Calculated properties

ZrSc3 (space group P4/mmm, tetragonal), (110) face, 4.5-Å-thick slab
functional: DFT-r2SCAN
density of electronic states g(E) within roughly 0.2 eV on either side of the Fermi level: 1.887 states/eV per atom